First-principles data

KLaHfBiO6 (F-43m) was studied in DFT (PBE) (remark: doubtful: it includes the strain energy of another functional's geometry), where its formation energy equals -2.21 eV per atom.
Within HSE06+D3(BJ), GeSi2N4 (Pm) is found to have a calculated band gap of 5.38 eV.
Within r2SCAN meta-GGA, WP2 (tungsten diphosphide) (C2/m, no. 12) (-2.4% axial strain in the [001] direction) is found to have a longest distance from W to its first shell of neighbours of 3.216 Å and a mean transverse strain of 0.838 %.
C15b Ni5Zr (+1.2% equibiaxial strain in (111)) was studied in EAM (force field), where its volume equals 12.3 Å³ per atom.
the scandium aluminum yttrium nitride Sc2AlY3N6 (P2/m, no. 10) was studied in r2SCAN meta-GGA, where its density equals 5.144 g/cm³, its mean distance to the nearest neighbour equals 2.271 Å, its lattice constant a equals 5.717 Å, its lattice constant b equals 3.283 Å, its lattice constant c equals 8.045 Å and its β of the conventional cell equals 90.53 °.
the chromium niobium nitride Cr3NbN4 (P4/mmm, no. 123) (in the Ti3NbN4 lattice) was studied in DFT (PBE) (remark: doubtful), where its net magnetic moment equals 0.66 μB per atom.
Within PET-OMat-S (machine-learned potential), the aluminum niobium carbide AlNbC2 (P3m1, no. 156) is found to have a lowest optical phonon at the zone centre (negative if imaginary) of 123.2 cm⁻¹.
Within vdW-DF-C09, Mo2SbTe3 (P3m1, no. 156) (remark: doubtful: it includes the strain energy of another functional's geometry) is found to have a formation energy of 0.23 eV per atom.
ordered Ba0.5Sr0.5ZrO3 (Pmm2, no. 25) (-3% axial strain in the [100] direction) was studied in HSE06@PBE, where its calculated band gap equals 5.27 eV.
the tantalum titanium silicide TaTiSi2 (Cmmm, no. 65) was studied in r2SCAN meta-GGA, where its density of states within about 0.2 eV of the Fermi level equals 0.459 states/eV per atom.
intermetallic Ti6GaPb (P-6m2, no. 187) ([11-20] axis strained by +3%, remaining dimensions unchanged) was studied in DFT (PBEsol), where its calculated band gap equals 0.00 eV.
Within MEAM (force field), intermetallic FeMn2 (P-3m1, no. 164) is found to have a bulk modulus of 148 GPa.